Calculated properties

Co6Al5Ga3 (space group Pm) (Pm order with 42% unlike pairs) was studied in LDA (remark: doubtful: it includes the strain energy of another functional's geometry), where its E − E(Pm order, 75% unlike pairs) equals 4.505 meV atom⁻¹.